MoCoTa (P3m1) by SCAN => average DOS within approximately ±0.2 eV of the Fermi level 0.927 states/eV per atom, average Fermi velocity 3.984 10⁵ m/s, spin polarisation in the vicinity of the Fermi level 0.57 %, highest spin moment of any atom 1.958 μB
V5ZrCN5 (P3m1) by AM05 => average DOS within approximately ±0.4 eV of the Fermi level 0.461 states/eV per atom
GaAlIn2O6 (R3), (0001) in-plane biaxial strain of -2% by PBE+D3 (remark: doubtful) => mh* (harmonic average over directions) 1.492 mₑ
Li2CdSn (P-6m2) by SCAN => average volume per atom 20.8 Å³/atom